Within RPBE//r²SCAN+rVV10, the reaction SnCl4(g) + H* → SnCl3* + HCl(g) (exchange with a surface group; the two bonds swap partners) at a surface Si atom at a step's edge on H-covered Si(001)-2×1 with unrebonded SB steps (4.73 nm² cell) (remark: not checked against measurements) is found to have an E_ads of the unreacted molecule (negative = bound) of 0.22 eV, an overall reaction energy, from separated reactants to separated products of 0.64 eV, an E(adsorbed products) − E(separated reactants), before desorption of 0.65 eV and a product desorption energy of -0.01 eV.